DFT-r2SCAN run on Ni3Ge2 in R-3m, rhombohedral finished: mean formation energy of a set of vacancies = 1.15 eV
DFT-r2SCAN run on Sc3Zr2Si3 in P6_3/mcm, hexagonal finished: mean formation energy of a set of vacancies = 2.36 eV
DFT-r2SCAN run on Tc3Fe13 in Amm2, orthorhombic finished: mean formation energy of a set of vacancies = 1.94 eV
DFT-r2SCAN run on Fe3Ni8 in C2/m, monoclinic finished: mean formation energy of a set of vacancies = 1.60 eV